Q: What does DFT-r2SCAN give for an In atom (neighbours O at 2.13, 2.14, 2.15, 2.16 and 2.25 Å; nearest metal In at 3.18 Å; 4.89 Å from the defect) at an O vacancy with one H 2.7 Å away (charge 0; as H on metal; the missing O was bonded to 1 In, 1 Ga and 1 Zn; the metals nearest to the vacant site are In at 2.0 Å, Zn at 2.1 Å, Zn at 2.3 Å, Zn at 3.1 Å and In at 3.2 Å) in amorphous InGaZnO4 (remark: a learned potential made the glass; the structure isn't a minimum in HSE06; it may ionize in a larger cell; this form is never the stable one in HSE06)?
A: The s-orbital spin population in the atom's PAW sphere is 0.010 electrons, the p contribution to the atom's net spin in its projector augmented-wave (PAW) sphere is 0.003 electrons and the d-projected spin population within the atomic PAW sphere is 0.001 electrons.